First-principles data

TlScIn2Br6 (R-3); r2SCAN with spin–orbit coupling; valence spin splitting 0.00 meV; valence spin splitting coefficient α 0.00 eV Å; conduction spin splitting 0.00 meV; conduction spin splitting coefficient α 0.00 eV Å